Computed values

compound  symmetry  case  method  remark  top optical phonon [cm-1]
CuAu-ordered Ga0.5Al0.5N  -  -  PET-OMAD-S (machine-learned potential)  without LO-TO splitting  679
BeCu2I4  I-42m  -  PBEsol  without LO-TO splitting  433
Y2GeMoO8  I-4  -  CHGNet 0.3.0+D3(BJ) (machine-learned potential)  without LO-TO splitting  785
HgGeSb2  R-3m  keeping the InGeSb2 lattice  r²SCAN  without LO-TO splitting  128
In2S  C2/m  -  PBEsol  without LO-TO splitting  216
ZnPd2Cu  Fm-3m  +1.6% biaxial strain parallel to (110), zero out-of-plane strain  r²SCAN  without LO-TO splitting  202
BeCd4Se3Te2  Imm2  at 3 gigapascals  PET-OMat-S (machine-learned potential)  without LO-TO splitting  449
Sr6SnPbNF  F-43m  -  LDA  without LO-TO splitting  401
Mg3PtAl3Ge2  P-62m  -  PBEsol  without LO-TO splitting  342
Ta7W  Cmmm  -  r²SCAN  without LO-TO splitting  176
beta-BaZrF6  -  +3% biaxial strain parallel to (001), zero out-of-plane strain  HSE06  without LO-TO splitting  537
LaPdGa2Si  Imm2  -  PBEsol  without LO-TO splitting  334
CoPt5  P-62m  -  r²SCAN  doubtful: the result may have an error that comes from the set-up or the analysis; without LO-TO splitting  170
BaCdAl  I4/mmm  keeping the BaMgAl lattice  HSE06  without LO-TO splitting  211
WSnS2Se2  P-6m2  -  r2SCAN+D3(BJ)  without LO-TO splitting  404
TiSn3S5Se3  R3m  -  PBEsol  without LO-TO splitting  333
ordered Mg0.75Cd0.25S0.25Te0.75  R3m  -  PBEsol  without LO-TO splitting  299
BaCa3Pd  Pm-3m  -  PET-OMAD-S (machine-learned potential)  without LO-TO splitting  201
HfTiCSb  P63mc  -  PET-OMat-S (machine-learned potential)  without LO-TO splitting  598
RbBiSeTe  R3m  -  MACE-MPA-0 (machine-learned potential)  without LO-TO splitting  156
SrH4O2BrCl  Cm  -  r²SCAN  without LO-TO splitting  3629
La2BiO2  I4/mmm  +1.6% biaxial strain parallel to (001), zero out-of-plane strain  PBEsol  without LO-TO splitting  414
NaLi2P  R3m  -  MACE-MPA-0 (machine-learned potential)  without LO-TO splitting  435
Ni7Au  Fm-3m  -  r²SCAN  without LO-TO splitting  295
Ti3Ru2CoAl3  P-62m  -  r²SCAN  without LO-TO splitting  360
LaPbO2Br  I4mm  +2% biaxial strain in the (001) plane, other dimensions held  r²SCAN  without LO-TO splitting  417
KBaOH  P4/nmm  -  PBEsol  without LO-TO splitting  941
VGaF6  R-3  biaxial ε∥ = +0.75%, (0001) plane  LDA  doubtful: it relaxed to a cell whose proportions differ from the given one's by over 8%; without LO-TO splitting  617
BaNi2P2  I4/mmm  at 4.5 gigapascals  r²SCAN  without LO-TO splitting  353
ordered Cs0.4Li0.6I  C2/m  -  PBEsol  without LO-TO splitting  311
Zr2AuGa  Pmmm  -  PET-OMat-S (machine-learned potential)  without LO-TO splitting  216
Li4AuI2Cl  P2/m  -  MACE-MPA-0+D3(BJ) (machine-learned potential)  without LO-TO splitting  373